Simulation summary

With PBEsol ΔSCF on r2SCAN+rVV10 geometries, we obtain for a surface Al atom (bonded to 3 N, and to Cl of the adsorbate; 0.1 Å below the adsorbate-free surface's top heavy atom) beside reacted BCl3 (split into BCl2 (on Al and N) and Cl (on Al)) on bare AlN(10-10) (coverage 1.08 per nm²) (remark: its lab check passed, but had no case like this; its calibration, in a metal, may not carry over; other products may be lower) a BE(Al 2p3/2) relative to E_vac of the surface prior to adsorption (single-line experimental calibration) of 79.15 eV.

Calculations on tetrakis(dimethylamido)hafnium adsorbed on a full inhibitor layer of trimethoxy(propyl)silane (bound by Si(nPr)(OMe)3 + H* → SiC5H13O2* + CH4O; 2.3 per nm²) on hydroxylated m-ZrO2(-111) with 4.5 bridging OH/nm² (1.33 nm² cell) with r2SCAN+rVV10 yield a shortest H···H distance between the molecule and an inhibitor of 1.96 angstrom, a precursor Hf height above the top non-hydrogen atom of the undisturbed layer of 2.2 angstrom and a net Bader charge of the adsorbed molecule of 0.01 e.

Calculations on wurtzite AlN alloyed with Be and Ti at 12.5% and 12.5% of the cation sites, respectively (stress-free, one quasi-random Al36Be6Ti6N48 cell) with HSE06 (remark: the same calculation in r2SCAN+rVV10 missed its lab check) yield an ordinary component of the high-frequency dielectric tensor, E ⊥ c of 4.67 and an ε∞,∥ of 4.95.

Calculations on the complex formed by a substitutional Si impurity at the Ga site and a Zn-on-Ga antisite in monoclinic InGaZnO4 (IGZO) [No. 10] (Ga and Zn ordered in rows, charge +1, spin 1/2, about C1 symmetry) with HSE06 yield a summed spin population Σρ(Ga) of -0.01 electrons, a summed spin population Σρ(In) of 0.00 electrons, a summed spin population Σρ(O) of 1.01 electrons, a summed spin population Σρ(Si) of 0.00 electrons and a summed spin population Σρ(Zn) of 0.01 electrons.